Calculated properties

| Crystal | Space group | System | Method | Atomic volume [Å3/atom] |
|---|---|---|---|---|
| Cd2Rb4CS2 | P4/mmm | at 1.5 GPa | PBE | 28.8 |
| TiNbO4 | I-4m2 | - | MACE-MPA-0 (machine-learned potential) | 12.5 |